compound & space group & theory & formation energy [eV/atom] & experiment \\
\hline
MnSe2 & Cmce & r2SCAN+rVV10 & -0.68 & MnSe2 (Pa-3): formation enthalpy -40 kcal/mol \\
Sc$_4$IrGe$_8$ & Pmm2, No. 25 & DFT (r2SCAN) & -0.54 & - \\
SrZnNi(PO4)2 & P-1 & r2SCAN+U & -2.51 & - \\
Cs$_2$Li$_2$GeCl$_6$ & C2/m, No. 12 & r2SCAN+rVV10 & -1.84 & - \\
ZnC & P$\bar{3}$m1, No. 164 & r2SCAN+rVV10 & 0.09 & - \\
monoclinic Al1 Cl6 Rb3 & P2$_{1}$/c & r2SCAN+rVV10 & -2.15 & - \\
C$_{14}$H$_{10}$O$_5$ & C2/c, No. 15 & r2SCAN+rVV10 & -0.33 & - \\
LaCuAs2 & I4/mmm & DFT (r2SCAN) & -0.99 & - \\
YNiZn & Pnma, No. 62 & DFT (r2SCAN) & -0.43 & - \\
KAgLa$_2$Br$_8$ & P2/m, No. 10 & r2SCAN+rVV10 & -1.84 & - \\
Ti$_2$Nb$_2$VB$_6$ & Cmmm, No. 65 & DFT (r2SCAN) & -0.86 & - \\
MnNi6Ga5 & Cmmm & DFT (r2SCAN) & -0.37 & - \\
Sr$_2$Ni$_2$Cu & R$\bar{3}$m, No. 166 & r2SCAN+rVV10 & 0.00 & - \\
CsLuFeS$_3$ & Cmcm, No. 63 & r2SCAN+rVV10 & -1.61 & - \\
MnGaPaO5 & C2/c & r2SCAN+U & -2.68 & - \\
BaCu$_3$Ga & Imma, No. 74 & DFT (r2SCAN) & -0.14 & - \\